Simulation summary

When Mo4O11 (Pnma) is calculated with DFT-r2SCAN, the Mo–O nearest-neighbor distance is 1.75 angstrom.
We ran r2SCAN+U on a random solid solution of Ta$_2$V$_{0.5}$Cr$_{0.5}$O$_6$ (P4$_2$/mnm) and found that its mean separation between nearest-neighbor vanadium and oxygen atoms is 2.13 angstrom and its mean separation between nearest-neighbor chromium and oxygen atoms is 2.13 angstrom.
We ran DFT-r2SCAN on the (01-12) surface of GaAl7O12 (R-3) (ending in half a plane of O over 4 O and 4 Al, from the bulk band edges) and found that its IP is 8.78 eV.
We ran r2SCAN+rVV10 on RhS4 (P21/c) and found that its exfoliation energy (E$_{exf}$) is 20.9 meV/Å^2, its exfoliation energy E$_{exf}$ is 63 meV atom⁻¹, its E$_{exf}$ (lower-energy stacking) is 25.2 meV/Å^2, its single-layer electronic density of states at the Fermi energy is 0.53 per eV per atom and its work function of the layer is 5.92 eV.
We ran r2SCAN+rVV10 on KBiP2S7(1 1 0) (No. 14) (top layer S, then S) and found that its surface energy γ is 0.26 J/m².
We ran DFT-HSE06 on the (101) surface of potassium cadmium trichloride (Pnma) (Cl-terminated, with K beneath, from the bulk band edges) and found that its IP is 8.08 eV.
We ran r2SCAN with HSE06 band edges on Li on Mg's site in MgZn3S4 (I-42m) and found that its (0/1-) level relative to the valence band maximum is 0.62 eV and its (0/1-) level's depth below the conduction band minimum is 3.00 eV.
We ran DFT-r2SCAN on the (100) surface of BiScO3 (C2/m) (ending in O over Bi) and found that its surface energy γ is 0.62 J/m².